Computed values

the gas-phase dissociative ionization e⁻ + TaF5(py) → TaF4(py)⁺ + F + 2 e⁻, py: pyridine
functional: ωB97M-V//ωB97X-D3(BJ)
remark: not checked against measurements
thermochemical threshold energy at 0 K: 12.34 eV

α-quartz SiO2 (P3221), As on Si's site next to interstitial H, charge -1, spin 1/2, about C1 symmetry, nucleus: O with 1 Si at 1.58 Å and 1 As at 1.92 Å, 1.92 Å from the atom with the most spin
functional: DD-PBE0 on HSE06 geometries
remark: this charge is never the stable one; the sign means little, as η is near 1
quadrupole coupling eQVzz/h of ¹⁷O: -3.63 MHz

bare Ir(111), Cl atom (bonded to 3 Ir of the surface; one of 2 alike) of reacted PCl3 (split into ClP (on Ir) and 2 × Cl (on Ir)), coverage 0.98 per nm²
functional: PBEsol ΔSCF on r²SCAN+rVV10 geometries
remark: not checked against measurements; other products may be lower
core-level Cl 2p3/2 binding-energy shift (relative to Cl bonded to P in gaseous PCl3, after adding the adsorbate-free surface's work function): -1.97 eV

CH2NH(ads) → CH2N(ads) + H(ads) on Al3Sc(111) with mixed Al/Sc termination
functional: rev-vdW-DF2
remark: not checked against measurements
reaction energy (each species adsorbed separately): 0.06 eV

crystalline Si3Ge (P-4m2) with 3.8×10²⁰ cm⁻³ of Ga impurities at 1.04% Si-site occupancy, ordered alloy, periodic array of neutral dopants, site beside 2 Si and 2 Ge, at the undoped r2SCAN lattice, site symmetry mm2, no spin-orbit coupling
functional: LAK on r²SCAN geometries
remark: not checked against measurements; another form is close in energy, and other methods may prefer it
shift of the valence band edge on doping (aligned at the host's cores): 0.086 eV
spectral weight kept by the valence band edge: 93 %
share of the valence band edge on Ga: 3.5 %
shift of the conduction band edge on doping (aligned at the host's cores): 0.029 eV
spectral weight kept by the conduction band edge: 99 %
share of the conduction band edge on Ga: 0.4 %

amorphous HfO2 with 6.7 OH per nm², reaction HfCl4 → HfCl3* + Cl* at a full inhibitor layer of butylphosphonic acid (bound by BuPO3H2 + OH* → PC4H10O3* + H2O; 3.3 per nm²), less one molecule per cell,, 1.19 nm² cell, gas at 10 Pa
functional: transition-state theory on optB88-vdW//r²SCAN+rVV10
remark: not checked against measurements; an unconfirmed saddle; one patch of a glass that a learned potential made; the product can fall back, so it assumes a further step that takes 1 s; with estimated vibrations
log10 of the net rate per site in s⁻¹, ignoring competing reactions (150 °C): -0.5
log10 of the net rate per site in s⁻¹, ignoring competing reactions (250 °C): -0.2
log10 of the net rate per site in s⁻¹, ignoring competing reactions (350 °C): -0.1

amorphous InGaZnO4 of low density (4.75 g/cm³), H atom (of a hydroxyl; nearest O at 0.966 and 2.61 Å; its O has Ga at 1.97 Å (which has 4 O), In at 2.24 Å (5 O), Zn at 2.31 Å (5 O)) at interstitial H (charge +1; as a hydroxyl; nearest metals Ga at 2.4 Å, In at 2.6 Å, Zn at 2.8 Å, Ga at 3.2 Å and Zn at 3.3 Å)
functional: LAK on r²SCAN geometries
remark: such values missed their lab check, which had only other elements; a learned potential made the glass
quadrupole coupling C_Q of ²H: 0.307 MHz
field-gradient asymmetry η: 0.07

atomic H adsorbate on Si-terminated t-MoSi2(112) with 4.8 preadsorbed Si/nm², slab cell with a surface area of 1.24 nm²
functional: r²SCAN+rVV10//rev-vdW-DF2
remark: the same calculation in rev-vdW-DF2 missed its lab check on clean surfaces
formation energy (against H2(g)): -0.60 eV
change in adsorption energy from the clean surface (positive if weaker): 0.03 eV

gaseous SiMe3(OH), name: hydroxytrimethylsilane
functional: PBE0-D3(BJ)//ωB97X-D3(BJ)
remark: not checked against measurements
vertical ionization energy: 9.94 eV
adiabatic ionization energy: 9.20 eV

the reaction CH3O* → CH3* + O* on Si-terminated TaSi2(10-12)
functional: optB88-vdW//rev-vdW-DF2
remark: the same calculation in rev-vdW-DF2 missed its lab check; a structure isn't fully relaxed; the surface itself rearranges
activation barrier from the adsorbed reactant: 1.17 eV

a-In-Zn-O (cation ratio In:Zn = 1:5), O atom (bonded to 4 Zn at 1.87 to 1.98 Å), undefected host, quenched structure no. 1
functional: HSE06 on r²SCAN geometries
remark: such values missed their lab check; a learned potential made the glass; the sign means little, as η is near 1
quadrupole coupling C_Q of ¹⁷O: -1.44 MHz

a-Ga-Zn-O (cation ratio Ga:Zn = 2:1), O atom (bonded to 2 Ga and 1 Zn at 1.81 to 2.04 Å), undefected host, quenched structure no. 1
functional: LAK on r²SCAN geometries
remark: such values missed their lab check; a learned potential made the glass; the sign means little, as η is near 1
quadrupole coupling C_Q of ¹⁷O: -5.05 MHz

CO2* → CO* + O* on Ru(0001)
functional: harmonic transition-state theory on optB88-vdW//rev-vdW-DF2
remark: the same calculation in rev-vdW-DF2 missed its lab check on barriers
log10 of the forward rate constant in s⁻¹ (200 °C): 11.2
log10 of the forward rate constant in s⁻¹ (300 °C): 11.6
log10 of the forward rate constant in s⁻¹ (400 °C): 11.9
log10 of the backward rate constant in s⁻¹ (300 °C, per site at unit coverages): -1.9
log10 of the reaction probability per collision from the gas (300 °C): -0.7

reaction BCl2Br(g) + e⁻ → BCl2⁻(g) + Br(g)
functional: B2GP-PLYP-D3(BJ)//ωB97X-D3(BJ)
remark: not checked against measurements
thermochemical threshold energy at 0 K: 2.99 eV

gas-phase ion-pair formation e⁻ + GaEtCl → GaEt⁺ + Cl⁻ + e⁻
functional: r²SCAN-D4//ωB97X-D3(BJ)
remark: not checked against measurements
thermochemical threshold energy at 0 K: 6.96 eV

diffusive transport of hydrogen along the Σ3[1-10](112) symmetric tilt GB in rhodium (fcc)
functional: DFT-PBEsol
remark: the same calculation in r2SCAN missed its lab check
energy of the substitutional H above the most stable state of H there: 1.52 eV
energy of the interstitial H above the most stable state of H there: 0.00 eV